DFT results

When tetragonal (P42/nmc) ZrO2 doped with 6.25 at.% Ti (cation basis) (εxx = εyy = -1% referred to the polar phase's (111) plane, this phase's own lowest-energy orientation, one SQS realization, Zr30Ti2O64) is calculated with DFT-LDA (remark: not checked against measurements), the pseudocubic lattice parameter, shortest axis is 5.006 Å, the middle pseudocubic lattice parameter is 5.016 Å and the longest pseudocubic axis is 5.109 Å.

When the 10 O atoms (those within 4 Å of the defect) at an O vacancy holding one H (charge -1; as H on metal; the missing O was bonded to 3 Ga; nearest metals Ga at 1.8 Å, Ga at 2.4 Å, Ga at 2.5 Å, Ga at 2.6 Å and Zn at 3.0 Å) in amorphous Ga-Zn oxide (Ga:Zn = 2:1) is calculated with r2SCAN meta-GGA (remark: not checked against measurements; a learned potential made the glass; metals trap two of the electrons, and in HSE06 such forms are almost never as stable as charge +1; without the cell's charged background, about 0.2 eV higher per unit of positive charge), the mean initial-state ΔEB(O 1s) relative to the same atoms with no defect is -0.13 eV.